DFT results

a near-interface O dangling bond (one Si back-bond) in the SiO2/Si(111) system (4.2 Å into the a-SiO2 from interface 1) was studied in HISS (remark: one site in one model; the defect moves or rebonds away from this site; its rebonding leaves an atom further out short of a bond; the same calculation in HSE06 missed its lab check), where its (+1/0) charge transition level above the Si VBM equals 0.32 eV.